| Compound | Space group | System | Method | Remark | Result |
|---|---|---|---|---|---|
| gaseous CH2I | - | name: iodomethyl radical | ωB97X-D3(BJ) | - | harmonic frequency 1 of 6 (lowest to highest) 251 cm-1; harmonic frequency 2 of 6 (lowest to highest) 655 cm-1; harmonic frequency 3 of 6 (lowest to highest) 864 cm-1; harmonic frequency 4 of 6 (lowest to highest) 1381 cm-1; harmonic frequency 5 of 6 (lowest to highest) 3199 cm-1; harmonic frequency 6 of 6 (lowest to highest) 3344 cm-1 |
| H-covered Si(001)-2×1 | - | loss peak (mostly the Si-H stretch of SiH bonded to three Si) in the infrared difference spectrum (after less before, reacting groups only, field normal to the surface, 20 cm-1 line width) of the step BH3(g) + H* → BH2* + H2(g) (at a surface Si atom), 2.4 nm² cell | r2SCAN+rVV10 | the product may have lower forms | harmonic wavenumber 2157 cm-1 |
| amorphous SiO2 with 4.1 OH per nm² | - | band of the Hf-N stretch of N bonded to two C and Hf (mixed with the rock of CH3 bonded to N; the higher in wavenumber of 2 such; one mode per cell) at the reacting site before the step O-H* + O-Hf(C5H5)(NMe2)2* → (O)2Hf(C5H5)(NMe2)* + HNMe2 (earlier: HfCp(NMe2)3 binds at O-H and loses NMe2 as HNMe2), 1.5 nm² cell | rev-vdW-DF2 | such values missed their lab check in r2SCAN+rVV10; one small patch, and a learned potential made the glass | harmonic wavenumber 534 cm-1 |
| zinc-blende SiGe | - | (v(Si) + H(i)) complex, an ordered alloy, charge 0, Cs symmetry, local vibrational mode: the highest of 3, mainly a stretch of Ge-H | RPBE at r2SCAN's lattice | - | harmonic vibrational frequency (64-site supercell, single k-point) 1913 cm-1 |
| (-111) facet of monoclinic HfO2 hydroxylated to 2.3 terminal and 2.3 bridging OH sites per nm² | - | gain peak (mostly the symmetric C-H stretch of CH3 bonded to C) in the infrared difference spectrum (after less before, reacting groups only, field normal to the surface, 20 cm-1 line width) of the step O-H* + ZnEt2 → O-ZnEt* + C2H6, supercell cross-section 1.3 nm² | r2SCAN+rVV10 | such values missed their lab check in r2SCAN+rVV10; the product may have lower forms | harmonic wavenumber 2974 cm-1 |
| 4H-SiC | P63mc | (Si(C) + O(i)) complex, 4H polytype, charge 0, C1 symmetry, local vibrational mode: the 2nd highest of 3 found about its light atoms, an asymmetric Si-Si-Si stretch, in a phonon gap | RPBE at r2SCAN's lattice | its lab check passed, but had no case like this; the structure changed as it relaxed | harmonic wavenumber 685 cm-1 |
| CuAu-type InGaAs2 | - | C(As), In and Ga in alternate (001) planes (the real alloy is mostly random), charge -1, C2v symmetry, local vibrational mode: the highest of 3 | RPBE at r2SCAN's lattice | - | harmonic vibrational frequency (64-site supercell, single k-point) 564 cm-1 |
| diamond-cubic Ge | - | (O(i) + O(i)) complex, at the measured lattice, charge 0, Cs symmetry, local vibrational mode: the 3rd highest of 4, shared by the defect's O and O | HSE06 | - | harmonic vibrational frequency (64-site supercell, single k-point) 549 cm-1 |
| wurtzite GaN | P63mc | (B(Ga) + H(i)) complex, charge +1, Cs symmetry, local vibrational mode: the highest of 13, mainly a stretch of N-H | r2SCAN | - | harmonic wavenumber 3514 cm-1; harmonic vibrational frequency of the deuterated defect (H → D) 2560 cm-1; harmonic wavenumber after ¹⁴N → ¹⁵N isotope substitution at an N site 1.01 Å from the defect H atom 3507 cm-1 |
| hydroxylated α-Al2O3(1-102), with 4.1 terminal OH and 4.1 bridging OH per nm² | - | band of the Al-O stretch of OH bonded to Al (mixed with the motion of the slab's own bonds; 5 modes per cell), 1.2 nm² cell | PBEsol | such values missed their lab check in r2SCAN+rVV10 | intensity-weighted mean harmonic frequency 646 cm-1 |
| sinoite (Si2N2O) | - | (v(O) + H(i)) complex, charge -1, C1 symmetry, local vibrational mode: the 2nd highest of 2, in a phonon gap | HSE06 at r2SCAN's lattice | its lab check passed, but had no case like this | harmonic wavenumber 829 cm-1 |
| HfZrO4 | Pc | (C(O) + H(i)) complex, polar orthorhombic phase, Hf and Zr in alternate (001) planes, charge +1, at a 3-fold site of O, C1 symmetry, local vibrational mode: the 2nd highest of 4, a bend or wag of H across its bond to C | RPBE at r2SCAN's lattice | the structure may be metastable in r2SCAN | harmonic wavenumber 1206 cm-1 |
| c-In2O3 | - | (C(O) + H(i)) complex, charge -1, C1 symmetry, local vibrational mode: the 3rd highest of 4, an asymmetric In-C-In stretch | r2SCAN | its lab check passed, but had no case like this | harmonic wavenumber 694 cm-1; vibrational frequency in the harmonic approximation with the defect's C labelled as ¹³C rather than ¹²C 674 cm-1 |
| gaseous GeFCl⁻ | - | doublet, anion of: chlorofluorogermylene | ωB97X-D3(BJ) | - | harmonic frequency 1 of 3 (lowest to highest) 172 cm-1; harmonic frequency 2 of 3 (lowest to highest) 293 cm-1; harmonic frequency 3 of 3 (lowest to highest) 547 cm-1 |
| 2H-WS2 | - | H(i), 2H polytype, at the measured lattice, charge 0, Cs symmetry, local vibrational mode: the highest of 4, mainly a stretch of S-H | PBEsol | rough, as the stretch pulls hard on its neighbours | harmonic wavenumber 1532 cm-1 |
| (10-10) surface of AlN with one NH2 group bonded to each outermost aluminum and one hydrogen atom to each outermost nitrogen | - | band of the bend of NH bonded to three Al (the lower in wavenumber of 2 such; 2 modes per cell) at the reacting site before the step N-H* + SiMe3(NMe2) → N-SiMe3* + HNMe2, supercell cross-section 0.9 nm² | rev-vdW-DF2 | - | intensity-weighted mean harmonic frequency 938 cm-1 |
| gaseous IrOI⁺ | - | doublet, cation of: iodooxoiridium | ωB97X-D3(BJ) | a ground state's spin is unsure | harmonic frequency 1 of 3 (lowest to highest) 113 cm-1; harmonic frequency 2 of 3 (lowest to highest) 262 cm-1; harmonic frequency 3 of 3 (lowest to highest) 1016 cm-1 |
| β-Ga2O3 | C2/m | Be on Ga's site next to interstitial H, charge +1, at a 4-fold site of Ga, C1 symmetry, local vibrational mode: the 3rd highest of 3, mainly a stretch of O-Be | HSE06 at r2SCAN's lattice | its lab check passed, but had no case like this; may lie within the host's longitudinal optical band | harmonic wavenumber 843 cm-1 |
| gaseous SOCl⁺ | - | singlet, cation of: chlorooxosulfur | ωB97X-D3(BJ) | - | harmonic frequency 1 of 3 (lowest to highest) 380 cm-1; harmonic frequency 2 of 3 (lowest to highest) 652 cm-1; harmonic frequency 3 of 3 (lowest to highest) 1402 cm-1 |
| (0001)-oriented β-Si3N4 with 6.0 NH2 and 6.0 NH surface species per nm² | - | band of the antisymmetric deformation of CH3 bonded to N (12 modes per cell) at the reacting site after the step N-H* + Hf(NMe2)4 → N-Hf(NMe2)3* + HNMe2, supercell cross-section 1.5 nm² | PBEsol | such values missed their lab check in r2SCAN+rVV10; the product may have lower forms | intensity-weighted mean harmonic frequency 1408 cm-1 |
| gaseous MgClBr⁻ | - | doublet, anion of: bromochloromagnesium | ωB97X-D3(BJ) | - | harmonic frequency 1 of 3 (lowest to highest) 93 cm-1; harmonic frequency 2 of 3 (lowest to highest) 282 cm-1; harmonic frequency 3 of 3 (lowest to highest) 393 cm-1 |
| zinc-blende GaAs | - | (H(i) + H(i)) complex, charge 0, Cs but nearly D2d symmetry, local vibrational mode: the 2nd highest of 4, mainly a rattling of the whole H2 molecule | PBEsol at r2SCAN's lattice | - | harmonic vibrational frequency (64-site supercell, single k-point) 689 cm-1 |
| gaseous NFCl⁺ | - | singlet, cation of: chlorofluoronitrogen | ωB97X-D3(BJ) | - | harmonic frequency 1 of 3 (lowest to highest) 533 cm-1; harmonic frequency 2 of 3 (lowest to highest) 989 cm-1; harmonic frequency 3 of 3 (lowest to highest) 1216 cm-1 |
| InGaZnO4 | P2/m | (Al(Zn) + O(i)) complex, Ga and Zn ordered in rows, charge -1, C1 symmetry, local vibrational mode: the 2nd highest of 5 found about its light atoms | RPBE at r2SCAN's lattice | its lab check passed, but had no case like this; further local modes may be missing | harmonic vibrational frequency (84-site supercell, single k-point) 892 cm-1 |